Simulation summary

LDA predicts that MgVO3 [Cmcm] has a calculated bandgap of 0.46 eV. When unstrained OPb (phase not stated) is measured, the band gap is 2.0 eV. LDA gives OPb [P213] (fixed SnO cell) a calculated bandgap of 2.03 eV. Measurements on unstrained MnNi (L1_0, P4/mmm) find a band gap of 0 eV (a metal, no gap). PBEsol+DMFT gives B2 MnNi [Pm-3m] (+1.6% strain applied along the [110] axis) a calculated bandgap of 0.00 eV. MGGAC gives Al3InSb4 [P3m1] (biaxially strained by +2% in the (11-20) plane) a calculated bandgap of 1.33 eV. HSE06 gives Cu2IrAg [Pmmm] (on the lattice of Ru2IrAg) a calculated bandgap of 0.00 eV. HISS predicts that Al6CaPd [P4/mmm] (-2.4% biaxial strain in (001), no Poisson relaxation) has a calculated bandgap of 0.00 eV. HSE06+D3(BJ) predicts that MoS4Se4W3 [P1] has a calculated bandgap of 1.25 eV. HSE06 gives ScSe2 [P-1] a calculated bandgap of 0.91 eV. DD-RSH-CAM gives Li3TaSe4 [P-43m] (on the lattice of Li3TaS4) a calculated bandgap of 4.52 eV. r2SCAN+D3(BJ) predicts that AuS2Sb [Pm] has a calculated bandgap of 0.73 eV. DD-RSH-CAM gives Hg3K3Rb3Se2Te [Imm2] a calculated bandgap of 2.84 eV. PBEsol gives IrPt [Pmma] a calculated bandgap of 0.00 eV. r2SCAN+D4 predicts that Ag2BaGa6Sr [Amm2] has a calculated bandgap of 0.00 eV. LAK gives CuNiSi2Zr [I-4m2] a calculated bandgap of 0.00 eV. rev-vdW-DF2 gives BCu2GaTe4 [I-4] (under uniaxial strain of +1% in the [100] direction, other dimensions fixed) a calculated bandgap of 0.46 eV. HSE06 predicts that AgGaO8Se2 [C2/m] has a calculated bandgap of 3.39 eV.